First-principles data

- Si(100)-(2×1), with one Cl on each dimer atom, etch step (*Si)2(*SiCl)SiCl + Br2(g) → (*Si)2SiBrCl + *SiBrCl (Br2 breaking the Si-Si dimer bond), 1.18 nm² cell: rev-vdW-DF2//r2SCAN+rVV10 (remark: not checked against measurements) pre-reaction adsorption energy (negative = favorable) -0.21 eV